Simulation summary

Q: What does PBEsol on HSE06 geometries give for Sn on Hf's site next to a vacancy of O in monoclinic HfO2 (P21/c) (charge -1, spin 1/2, on the O site with 3 Hf at a mean 2.08 Å, about C1 symmetry, nucleus: Hf with 6 O at 2.03 to 2.24 Å, 3.0 Å from the atom with the most spin) (remark: the isotropic part lacks core polarization)?
A: The isotropic ¹⁷⁷Hf hyperfine coupling a is 49.6 MHz and the axial ¹⁷⁷Hf hyperfine coupling b (A∥ = a + 2b) is 7.76 MHz.